Computed values

1. milotaite (PdSbSe): MACE-MPA-0 (machine-learned potential) E<sub>form</sub> -0.42 eV/atom
2. Zn2CrO4 (C2/c): DFT (r2SCAN) E<sub>form</sub> -1.69 eV/atom
3. HfSc<sub>2</sub>MgO<sub>6</sub> (R-3): SevenNet-l3i5 (machine-learned potential) E<sub>form</sub> -3.29 eV/atom
4. C<sub>14</sub>H<sub>24</sub>Ge<sub>2</sub> (C2/m): r²SCAN+D3(BJ) (remark: doubtful: the cell isn't fully relaxed) E<sub>form</sub> -0.09 eV/atom